Calculated properties

Q: What does r²SCAN+rVV10 give for a freestanding (111)-oriented HfO₂ thin film 5 cation layers thick, cut from the ferroelectric orthorhombic Pca2_1 phase (polar axis: c, cell area: 45 Å², adsorbed H₂O: 2 per face, H⁺ moved from positive to negative face: 1) (remark: not checked against measurements)?
A: The average metal–oxygen bond distance for O bonded to 3 cations at the negatively poled surface is 2.12 Å, the average Bader charge of O bonded to 3 cations at the negative polar face is -1.32 e, the average metal–oxygen bond distance for O bonded to 4 cations at the negatively poled surface is 2.17 Å, the average Bader charge of O bonded to 4 cations at the negative polar face is -1.34 e, the average cation–OH bond length for 1-fold coordinated OH on the negative polar surface is 2.08 Å and the Bader charge averaged over OH species bonded to 1 cation at the surface with negative bound charge is -0.69 e.

Q: What does r²SCAN+rVV10 give for a vacuum-separated Hf₀.₅Zr₀.₅O₂ (010) slab containing 6 cation layers and constructed from the monoclinic structure (space group P21/c) (hafnium and zirconium occupying alternate planes, 2 NH₃ added to each face of the 27 Å² cell) (remark: not checked against measurements; sensitive to the arrangement of H)?
A: The average M–O_3c bond length at the lower-vacuum-level surface is 2.14 Å, the avg. O Bader charge (bound to 3 cations, lower-E_vac face) is -1.33 e, the mean bond length of OH with 2 nearest-neighbour cations at the face of lower vacuum energy is 2.19 Å and the average partial charge (Bader) on OH attached to 2 cations on the face where the vacuum level is lower is -0.72 e.